* organosilica glass (SiCOH) with equimolar CH3 and Si (model composition Si22C22O33H66), reaction Si-CH3 + H2 → Si-H + CH4 of one molecule with one Si-CH3 bond, minimum encountered when sampling such bonds: rev-vdW-DF2 on r2SCAN+rVV10 geometries (remark: the same calculation in r2SCAN+rVV10 missed its lab check on reaction energies; the glass is a bond-switching model) E_products − E_reactants (free molecule and empty glass as reactants, byproduct removed to the gas phase) -0.15 eV
* Al(C2H5)3* on Al-terminated θ-CuAl2(001) with 21.9 Cu* per nm² already present, surface cell area 1.46 nm²: rev-vdW-DF2 (remark: the surface itself rearranges; the layer rearranges into a lower form than its reference; an adsorbed state may be short-lived; the layer has a lower arrangement that the search missed; the layer is metastable) nearest surface Cu distance from adsorbate Al 2.40 angstrom, nearest surface Cu distance from adsorbate C 2.11 angstrom, longest Al-C bond length in the adsorbate 2.18 angstrom, intra-adsorbate C–C bond length 1.54 angstrom